First-principles data

## PaAs in Fm-3m
PBEsol results
mean linear thermal expansion coefficient at 300 K (full QHA, PBEsol): 6.4 ppm/K
degree of compensation of positive thermal expansion by NTE modes at T = 300 K, calculated with PBEsol: 5 %